Calculations on a C atom (bonded to O and 2 C) of intact adsorbed hexafluoroacetylacetone (enol) on amorphous Si2N2O with 1.7 NH2, 3.4 OH and 3.4 NH per nm² (coverage 0.85 per nm²) with r²SCAN+rVV10 (remark: one small patch, and a learned potential made the glass; the surface is metastable, as it has a lower form; at best metastable, as a reacted form is lower) yield a bond length C-O of 1.32 Å, a shortest bond length C-C of 1.34 Å, a longest bond length C-C of 1.51 Å and a height above the adsorbate-free surface's top heavy atom of 0.6 Å.

Calculations on a C atom (in C3HCoNO4; bonded to O and Co; one of 3 alike) of reacted Co(CO)3(NO) (turned into C3HCoNO4 (with H from the slab, on Si)) on Si(100)-(2×1), with one OH and one H on each dimer, and every OH on the same side of the row (coverage 0.85 per nm²) with r²SCAN+rVV10 (remark: the surface is metastable, as it has a lower form; other products may be lower) yield a bond length C-O of 1.14 Å, a bond length C-Co of 1.77 Å and a height above the adsorbate-free surface's top heavy atom of 2.3 Å.

Calculations on C on O's site next to Zr on Al's site in α-Al2O3 (R-3c) (charge +1, C1 symmetry) with RPBE at r²SCAN's lattice yield a bond length C-O (at the defect, 80-site cell, one k-point) of 1.698 Å.

With PBEsol at r²SCAN's lattice, we obtain for the carbon-silicon pair (CO–SiHf) in HfO2 (Pca21) (q = +2, 4-coordinate O site, point group C1) (remark: the structure may be metastable in r2SCAN) a bond length C-O (the shortest at the defect, 96-site cell, one k-point) of 1.449 Å and a mean distance from Si to 3 O neighbours (for the defect's Si, 96-site cell, one k-point) of 1.687 Å.

With r²SCAN+rVV10, we obtain for a C atom (bonded to O and W; one of 5 alike) of intact adsorbed W(CO)6 on GaN(10-10) (clean surface) (coverage 1.01 × 10¹⁴ cm⁻²) (remark: at best metastable, as a reacted form is lower) a bond length C-O of 1.17 Å, a bond length C-W of 2.00 Å and a height above the adsorbate-free surface's top heavy atom of 2.2 Å.

Calculations on the carbon-vacancy pair (CO–VO) in ordered Hf0.5Zr0.5O2 (Pc) (C1-symmetry defect of charge +2 at a 3-fold coordinated oxygen site, polar orthorhombic structure with alternating (001) layers of hafnium and zirconium) with PBEsol at r²SCAN's lattice yield a bond length C-O (at the defect) of 1.537 Å.

With r²SCAN+rVV10, we obtain for a C atom (in C5H2F6O2; bonded to O and 2 C, and to O of the surface) of reacted hexafluoroacetylacetone (enol) (turned into C5H3F6O3 (with OH from the slab, on Ge)) on Ge(100)-(2×1), with one OH and one H on each dimer, and every OH on the same side of the row (coverage 0.78 per nm²) (remark: other products may be lower) a bond length C-O of 1.43 Å, a shortest bond length C-C of 1.50 Å, a longest bond length C-C of 1.55 Å, a bond length C-O (to the surface) of 1.38 Å and a height above the adsorbate-free surface's top heavy atom of 1.1 Å.